amorphous In-Ga-Zn oxide (In:Ga:Zn = 5:1:3), O atom (bonded to 2 In and 2 Zn; 3.54 Å from the defect) at interstitial H (charge -1; as H on metal; nearest metals In at 1.8 Å, Zn at 1.9 Å, In at 2.3 Å, Ga at 2.5 Å and Zn at 3.4 Å)
functional: LAK on r²SCAN geometries
remark: such values missed their lab check; a learned potential made the glass; usually not the lowest form at this charge; the sign means little, as η is near 1
NQCC C_Q for ¹⁷O: 2.20 MHz

amorphous form of Ga₂O₃, O atom (bonded to 3 Ga at 1.85 to 2.00 Å) (the lower in coupling of 2 such), defect-free, quenched sample 3
functional: HSE06 on r²SCAN geometries
remark: such values missed their lab check; a learned potential made the glass
NQCC C_Q for ¹⁷O: 5.87 MHz

amorphous In-Ga-Zn oxide (In:Ga:Zn = 2:1:3), O atom (bonded to 1 In, 1 Ga and 2 Zn at 1.89 to 2.25 Å), defect-free, quenched sample 1
functional: r²SCAN
remark: such values missed their lab check; a learned potential made the glass
NQCC C_Q for ¹⁷O: 3.35 MHz
EFG tensor asymmetry: 0.51

InGaZnO₄ quenched into the amorphous state at 3 K ps⁻¹, O atom (bonded to 2 In, 1 Ga and 1 Zn; 3.63 Å from the defect) at an O vacancy (charge 0; the missing O was bonded to 1 In, 1 Ga and 2 Zn; nearest metals In at 1.5 Å, Ga at 1.8 Å, Zn at 2.2 Å, Zn at 2.7 Å and Ga at 3.5 Å)
functional: HSE06 on r²SCAN geometries
remark: such values missed their lab check; a learned potential made the glass; includes a lasting rearrangement of the glass
NQCC C_Q for ¹⁷O: 4.07 MHz

amorphous Ga-Zn-O with Ga:Zn = 1:5, O atom (bonded to 1 Ga and 2 Zn; 2.70 Å from the defect) at interstitial H (charge -1; as H on metal; nearest metals Zn at 1.7 Å, Zn at 2.0 Å, Zn at 2.2 Å, Zn at 3.0 Å and Ga at 3.2 Å)
functional: HSE06 on r²SCAN geometries
remark: such values missed their lab check; a learned potential made the glass; usually not the lowest form at this charge
NQCC C_Q for ¹⁷O: 5.05 MHz

amorphous In-Ga-Zn oxide (In:Ga:Zn = 2:2:1), O atom (bonded to 4 In and 1 Ga at 1.93 to 2.49 Å), defect-free, quenched sample 2
functional: LAK on r²SCAN geometries
remark: such values missed their lab check; a learned potential made the glass
NQCC C_Q for ¹⁷O: 1.62 MHz

amorphous In-Ga-Zn oxide (In:Ga:Zn = 1:1:2), O atom (bonded to 2 Ga and 1 Zn; 3.72 Å from the defect) (the higher in coupling of 2 such) at interstitial H (charge +1; as a hydroxyl; nearest metals Zn at 2.4 Å, Zn at 2.6 Å, Zn at 2.9 Å, In at 2.9 Å and In at 3.4 Å)
functional: LAK on r²SCAN geometries
remark: such values missed their lab check; a learned potential made the glass
NQCC C_Q for ¹⁷O: 5.50 MHz

amorphous In-Ga-O with In:Ga = 3:1, O atom (bonded to 4 In at 2.10 to 2.30 Å), defect-free, quenched sample 3
functional: r²SCAN with semicore states
remark: such values missed their lab check; a learned potential made the glass
NQCC C_Q for ¹⁷O: 2.66 MHz